Computed values

Crystal & System & Functional & Remark & Binding energy (positive if bound) relative to 2 separate atoms of interstitial F 7.0 Å into the amorphous InGaZnO$_{4}$, Fermi level at the VBM of amorphous InGaZnO$_{4}$ [eV] & Binding energy (positive if bound) relative to 2 separate atoms of interstitial F 7.0 Å into the amorphous InGaZnO$_{4}$, Fermi level at mid-gap of amorphous InGaZnO$_{4}$ [eV] & E$_{bind}$ (>0 if bound) with respect to 2 separate F_i at 7.0 Å inside a-InGaZnO$_{4}$, E$_{F}$ at the a-InGaZnO$_{4}$ conduction-band minimum [eV] \\
\hline
V_O–2F complex near the a-SiO$_{2}$/a-InGaZnO$_{4}$ interface in model 2 & distance from interface 1 into the amorphous InGaZnO$_{4}$: 2.3 Å & r²SCAN & one site in one model; the defect moves or rebonds away from this site; an unsure charge correction; a lower structure may be missing; not checked against measurements & 0.70 & 1.79 & 1.79 \\